HSE06 hybrid DFT predicts that Cu in an interstitial position in monoclinic HfO2 [P2_1/c, #14] (overall spin moment 1 μB when the defect charge is 0, 0 μB when it is -1) (remark: one charge is never the lowest (negative U); the host also self-traps holes; such energies were too low in their lab check) has a vertical luminescence energy for valence-band hole capture, initial defect charge -1 of 3.72 eV and an E_abs for hole photoemission to the valence band from q = 0 (vertical) of 5.67 eV.